First-principles data

According to r2SCAN+U, zeta-vanadia has a shear elastic modulus of 38 GPa and an E of 95 GPa.

At the r²SCAN level, CaThB4C4 (space group P4/mnc, No. 128) shows a shear elastic modulus of 118 GPa and an E of 290 GPa.

According to r2SCAN+rVV10, Na2Th2Ir5Si5 (space group Amm2, No. 38) has a shear elastic modulus of 57 GPa and an E of 146 GPa.

According to r²SCAN, Y3BeBS7 (space group P6_3, No. 173) has a shear elastic modulus of 37 GPa and an E of 93 GPa.

According to r2SCAN+rVV10, BeZnAsI (space group Cc, No. 9) has a shear elastic modulus of 25 GPa and an E of 64 GPa.

At the r²SCAN level, PdHf7O16 (space group P1, No. 1) shows a shear elastic modulus of 99 GPa and an E of 260 GPa.

According to r²SCAN, Y2NiSi3 (space group Pmmn, No. 59) has a shear elastic modulus of 69 GPa and an E of 171 GPa.

According to r²SCAN, CsSc2Zr14Ga4Si10Sb2 (space group Cmmm, No. 65) has a shear elastic modulus of 62 GPa and an E of 155 GPa.

At the r2SCAN+rVV10 level, silicon dioxide (space group I-42d, No. 122) shows a shear elastic modulus of 31 GPa and an E of 68 GPa. In experiments on SiO2 (amorphous, fused quartz), the Young's modulus is 73 GPa. In experiments on SiO2 (amorphous, fused silica), the shear modulus is 31.2 GPa (listed as c44 of the isotropic solid).

At the r2SCAN+rVV10 level, CsTh2I5 (space group P-1) shows a shear elastic modulus of 9 GPa and an E of 23 GPa.

According to r2SCAN+D4, vulcanite copper(II) telluride (space group Pmmn, No. 59) has a shear elastic modulus of 15 GPa and an E of 39 GPa.

According to r²SCAN, Pd10AgAu5In2Sn2 (space group C2/m, No. 12) has a shear elastic modulus of 48 GPa and an E of 131 GPa.

According to r2SCAN+rVV10, Ba7Ga6C36 (space group P-62m) has a shear elastic modulus of 64 GPa and an E of 159 GPa.

At the r²SCAN level, Ta2CrFeC3 (space group Cm, No. 8) shows a shear elastic modulus of 152 GPa and an E of 360 GPa.

According to r2SCAN+rVV10, CsLa2PS2 (space group R-3m, No. 166) has a shear elastic modulus of 27 GPa and an E of 70 GPa.

According to r²SCAN, Ba4Sm2Cu5TaO14 (space group P4/mbm) has a shear elastic modulus of 59 GPa and an E of 150 GPa.

According to r²SCAN, TaNi5 (space group Cmmm, No. 65) has a shear elastic modulus of 98 GPa and an E of 259 GPa.

At the r²SCAN level, NaCa3SbO6 (space group R-3c, No. 167) shows a shear elastic modulus of 58 GPa and an E of 145 GPa.

According to GGA-PBEsol, NaCu4O5 (space group I4/m, No. 87) has a shear elastic modulus of 45 GPa and an E of 122 GPa.

According to r²SCAN, Lu3Cu3AlSi2 (space group Cmc2_1, No. 36) has a shear elastic modulus of 65 GPa and an E of 161 GPa.

At the r²SCAN level, CsTa14W2Si16N40 (space group C2, No. 5) shows a shear elastic modulus of 47 GPa and an E of 118 GPa.

According to r2SCAN+rVV10, NaMgAl6Te10 (space group P1) has a shear elastic modulus of 15 GPa and an E of 36 GPa.

At the r2SCAN+rVV10 level, TlGeCl3 (space group Pc, No. 7) shows a shear elastic modulus of 5 GPa and an E of 13 GPa.

At the r²SCAN level, LiBaCuS2 (space group Fddd, No. 70) shows a shear elastic modulus of 32 GPa and an E of 82 GPa.

According to r2SCAN+rVV10, SeO2 (space group P42/mbc) has a shear elastic modulus of 15 GPa and an E of 38 GPa.

At the r2SCAN+rVV10 level, Gd2YO3ClF2 (space group P4/nmm, No. 129) shows a shear elastic modulus of 54 GPa and an E of 138 GPa.

According to r²SCAN, Hf7AsO16 (space group P1, No. 1) has a shear elastic modulus of 99 GPa and an E of 253 GPa.

According to r2SCAN+rVV10, CsDySeS (space group P6_3mc, No. 186) has a shear elastic modulus of 27 GPa and an E of 67 GPa.

At the r²SCAN level, Ga31ZrO48 (space group Cm, No. 8) shows a shear elastic modulus of 77 GPa and an E of 202 GPa.

At the r²SCAN level, K3Ge13Si4 (space group Fd-3m, No. 227) shows a shear elastic modulus of 31 GPa and an E of 77 GPa.

At the r²SCAN level, Ag3Mg6ZnAl2Te12 (space group I-42m) shows a shear elastic modulus of 10 GPa and an E of 27 GPa.

According to r2SCAN+rVV10, WSb2O8 (space group Cmcm) has a shear elastic modulus of 77 GPa and an E of 199 GPa.